Simulation summary

Compound	Space group	System	Functional	Remark	Result
InSnSb	F-43m, #216	in the unit cell of InSnBi	r2SCAN	-	⟨dNN⟩ 3.201 Å; average of the 4 shortest interatomic distances from the Sb site 3.201 Å
Pb3Sn2Se4Te	R3m, #160	+4.5% [0001]/[1-100] shear strain	r2SCAN	-	⟨dNN⟩ 2.954 Å; min. Sn–1NN distance 2.882 Å; distance from Sn to its farthest first-shell neighbor 3.279 Å
ZrNiCu4	F-43m, #216	in the unit cell of ZrAuCu4	r2SCAN	-	⟨dNN⟩ 2.574 Å; average of the 16 shortest interatomic distances from the Ni site 2.899 Å
double perovskite NaLa2TaO6	-	+2.25% [010]/[100] shear strain	HSE06	-	⟨dNN⟩ 2.096 Å; min. Na–1NN distance 2.299 Å; distance from Na to its farthest first-shell neighbor 2.425 Å
Cu2YGaS4	I-4, #82	in the unit cell of Cu2InGaS4	r2SCAN	-	⟨dNN⟩ 2.311 Å; average of the 4 shortest interatomic distances from the Y site 2.575 Å
MnGa2Se4	I-4, #82	under biaxial strain of -3.6% in the (001) plane, other dimensions fixed	HSE06	-	⟨dNN⟩ 2.417 Å; min. Se–1NN distance 2.398 Å; distance from Se to its farthest first-shell neighbor 2.521 Å
NaLi2AcP2	P-3m1, #164	under biaxial strain of -4.5% in the (0001) plane, other dimensions fixed	r2SCAN	-	⟨dNN⟩ 2.636 Å; min. P–1NN distance 2.519 Å; distance from P to its farthest first-shell neighbor 3.098 Å
Ru3RhSn8	P422	+2% biaxial strain in the (100) plane, other dimensions held	PBEsol	-	⟨dNN⟩ 2.799 Å; min. Sn–1NN distance 2.788 Å; distance from Sn to its farthest first-shell neighbor 3.627 Å
BaAgN2	P4/mmm, #123	in the unit cell of BaAgO2	r2SCAN	-	⟨dNN⟩ 2.306 Å; average of the 2 shortest interatomic distances from the N site 2.136 Å
AuAlO2	P6_3/mmc, #194	in the unit cell of AuRhO2	r2SCAN	-	⟨dNN⟩ 2.045 Å; average of the 6 shortest interatomic distances from the Al site 2.012 Å
LuSc3S4F4	I4mm	+2.25% biaxial strain in the (110) plane, other dimensions held	r2SCAN	-	⟨dNN⟩ 2.454 Å; min. Sc–1NN distance 2.310 Å; distance from Sc to its farthest first-shell neighbor 2.434 Å
TaRu2Al	Fm-3m, #225	in the unit cell of TaCo2Al	r2SCAN	-	⟨dNN⟩ 2.564 Å; average of the 8 shortest interatomic distances from the Ru site 2.564 Å
Sc6CuAuIn4	I4/mmm, #139	under biaxial strain of +3% in the (001) plane, other dimensions fixed	r2SCAN	-	⟨dNN⟩ 3.036 Å; min. Sc–1NN distance 2.918 Å; distance from Sc to its farthest first-shell neighbor 3.436 Å
Mg2YSbO6	R-3, #148	in the unit cell of Mg2BiSbO6	r2SCAN	-	⟨dNN⟩ 2.056 Å; average of the 6 shortest interatomic distances from the Y site 2.341 Å
ZrMo3CN3	Amm2	on the lattice of ZrNb3CN3	r2SCAN	-	⟨dNN⟩ 2.169 Å; average of the 6 shortest interatomic distances from the Mo site 2.241 Å
Zn2TeCl2	C2/m, #12	-	r2SCAN+D3(BJ)	doubtful: the cells may differ in a second way, such as a distortion that only some of them made, so their differences needn't come from the stated change	⟨dNN⟩ 2.428 Å